Within r2SCAN, KCa(CO3)F (P-6m2, #187) is found to have a density ρ of 2.64 g/cm3, a formation energy with respect to competing phases of 0 meV atom⁻¹ and a cohesive energy per atom of 5.47 eV atom⁻¹.

ZnIn2Se4 (I-4) was studied in r²SCAN+rVV10, where its E_f equals -0.74 eV atom⁻¹.

Ba3(BO3)2 (R-3c) was studied in r²SCAN+rVV10, where its density ρ equals 5.09 g/cm3, its formation energy with respect to competing phases equals -91 meV atom⁻¹ and its cohesive energy per atom equals 6.38 eV atom⁻¹.

Within r2SCAN, Ga2GeO5 (C2/c) is found to have a density ρ of 6.24 g/cm3, a formation energy with respect to competing phases of 28 meV atom⁻¹ and a cohesive energy per atom of 4.93 eV atom⁻¹. In the lab, Ga2GeO5 (Pnnm) shows a density of 4.98 g/cm³.